First-principles data

clean Ru(0001) surface, tricarbonyl(1,3-cyclohexadiene)ruthenium adsorbed on a full inhibitor layer of bis(dimethylamino)dimethylsilane (bound by SiMe2(NMe2)2 → SiC6H17N2* + ½ H2; 1.9 per nm²), less one molecule per cell,, 1.57 nm² periodic slab, gas held at 10 Pa by transition-state theory on r2SCAN+rVV10 (remark: not checked against measurements; with estimated vibrations) → log10 of the equilibrium fractional coverage by the intact molecule, ignoring reactions (250 °C) 0.0
antiparallel bilayer of Bi2Se3 on InSe midway between AbbA BaCbA and AbbA CbAcB stacking, site letters run upward, cations lowercase and anions uppercase, layers constrained to equal in-plane lattice constants by r2SCAN+rVV10 (remark: not checked against measurements) → energy relative to AbbA BaCbA stacking 17.26 meV per unit cell, interlayer spacing between the facing atomic planes 3.162 Å, electrostatic potential step (vacuum above minus below) -2.3 mV
transition state of the gas-phase reaction Mo(N(CH3)2)4 + SiH3OH → Mo(N(CH3)2)3(OSiH3) + HN(CH3)2, singlet path; second reactant: a molecular model of a lone silanol, in its smallest model; surface modeled: silica by ωB97X-D3(BJ) → Mo-N distance (breaking bond) 2.06 Å, Mo-N Mayer bond order (breaking bond) 0.74, H-O distance (breaking bond) 1.10 Å, H-O Mayer bond order (breaking bond) 0.63, Mo-O distance (forming bond) 2.47 Å, Mo-O Mayer bond order (forming bond) 0.27
gaseous BeO, name: beryllium monoxide by CCSD(T)//ωB97X-D3(BJ) (remark: not checked against measurements) → vertical ionization energy 10.12 eV, adiabatic ionization energy 9.92 eV, vertical electron affinity 2.12 eV, adiabatic electron affinity 2.17 eV, anion vertical detachment energy 2.18 eV
hydroxyl-covered hexagonal La₂O₃(0001) bearing 10.0 OH groups per square nanometer, surface O atom (bonded to 3 La, and to Mo of the adsorbate; 0.7 Å below the adsorbate-free surface's top heavy atom) beside the adsorbed product of the step O-H* + MoO2Cl2 → O-MoO2Cl* + HCl, surface coverage 0.83 nm⁻² by r2SCAN on r2SCAN+rVV10 geometries (remark: one of several forms of this termination; the surface is metastable, as it has a lower form; the product may have lower forms) → Bader charge of O (ground state) -1.11 e
Mg-substituted wurtzite ZnO (66.7% cation-site substitution), fully relaxed, single Mg₃₂Zn₁₆O₄₈ SQS, single domain by DFT (r2SCAN) (remark: the same calculation in r2SCAN+rVV10 missed its lab check) → piezoelectric constant d33 19.3 pm/V, piezoelectric constant d31 -8.2 pm/V, piezoelectric constant d15 -8.2 pm/V, piezoelectric constant d33,f of a clamped film (along c) 9.50 pm/V
loss of one F atom from adsorbed PFO to the Rh(211) surface, leaving PO* and F* by r2SCAN+rVV10//rev-vdW-DF2 (remark: the same calculation in rev-vdW-DF2 missed its lab check; the slab's lower magnetic state isn't used) → activation barrier from the adsorbed reactant 0.75 eV
reaction Al(Me-amd)(C2H5)2* → Al(Me-amd)(C2H5)* + C2H5* on Al-terminated RuAl(100), Me-amd: N,N'-dimethylacetamidinate by rev-vdW-DF2 (remark: this method puts whole depositions too far uphill) → reaction energy (each species adsorbed separately) 0.03 eV
amorphous HfO2, one Ne atom, at one cell's bottleneck, in a ring of 4 Hf and 4 O atoms, centred 1.47 Å from the nearest atom of the undisturbed glass, closest contact Ne to O 2.12 Å, at the transition state by r2SCAN+rVV10 (remark: a learned potential made the glass; bonds of the glass change) → harmonic wavenumber of the guest with the glass held still (highest mode) 470 cm-1, harmonic wavenumber of the guest with the glass held still (2nd highest mode) 280 cm-1
amorphous In-Ga-Zn oxide (In:Ga:Zn = 1:1:2), O atom (bonded to 1 In and 3 Zn at 2.02 to 2.17 Å), defect-free, quenched sample 2 by LAK on r2SCAN geometries (remark: such values missed their lab check; a learned potential made the glass) → quadrupole coupling C_Q of ¹⁷O 1.62 MHz
clean Mo(110) surface, reaction triazole → C2H3N3* (with its ring open; triazole = 1,2,4-triazole), A = 1.12 nm² per cell by RPBE//r2SCAN+rVV10 (remark: not checked against measurements) → reaction energy (from the separated reactants to the adsorbed products, with the surface annealed) -2.60 eV
vacancy-compensated Y-doped Zn₀.₆₇Mg₀.₃₃O in the layered hexagonal phase, kept flat, with 4.17% Y and 2.08% vacancies per cation site, unstressed, disorder represented by a single Zn₂₉Mg₁₆Y₂O₄₈ quasirandom cell by DFT (r2SCAN) (remark: not checked against measurements) → energy relative to the wurtzite phase 29.4 meV per formula unit